Simulation summary

1. wurtzite GaN (space group P63mc), Mn on Ga's site next to interstitial Be, charge +1, spin 5/2, about Cs symmetry, nucleus: Mn with 4 N at 1.97 to 2.18 Å and 1 Be at 2.28 Å, part of the defect and with the most spin: r²SCAN on HSE06 geometries (remark: not checked against measurements; the sign means little, as η is near 1) nuclear quadrupole coupling constant of ⁵⁵Mn -73.2 MHz